DFT results

Formula & System & Method & Remark & Result \\
\hline
Sb_Rh in Rh(111) (site depth 2.2 Å) & - & r2SCAN+rVV10 on rescaled rev-vdW-DF2 geometries & the same calculation in rev-vdW-DF2 missed its lab check on pure metals; the slab may have a lower magnetic state & substitutional incorporation energy (Sb source: gaseous SbH$_3$ minus 3/2 H$_2$, Rh sink: crystalline Rh) -2.03 eV; E$_{seg}$ (vs. equivalent site 4.3 Å deep, negative when this site is preferred) -0.26 eV \\
Mo/Si-terminated tetragonal MoSi$_2$(110) with one Si atom 4.5 Å below the surface replaced by B & - & BEEF-vdW on rescaled rev-vdW-DF2 geometries & the same calculation in rev-vdW-DF2 missed its lab check on pure metals & substitutional incorporation energy (B source: gaseous BH$_3$ minus 3/2 H$_2$, Si sink: crystalline Si) 0.80 eV \\
Ru(10-10) slab with a single F-for-Ru substitution at 0.7 Å depth & relaxed F position: off-site & rev-vdW-DF2 & this method missed its lab check on pure metals; metastable, as the impurity lies lower away from the site & substitution energy of F for Ru (F referenced to gas-phase HF minus ½ H$_2$, Ru to solid Ru) 1.07 eV; E$_{seg}$ (vs. equivalent site 4.6 Å deep, negative when this site is preferred) -3.34 eV \\
one As atom filling a single Si vacancy in the uppermost plane of the Ni/Si-terminated NiSi (111) facet & indices refer to a cell with b < a < c & rev-vdW-DF2 & this method missed its lab check on pure metals & substitutional incorporation energy (As source: gaseous AsH$_3$ minus 3/2 H$_2$, Si sink: crystalline Si) -1.34 eV; E$_{seg}$ (vs. equivalent site 4.9 Å deep, negative when this site is preferred) -1.20 eV \\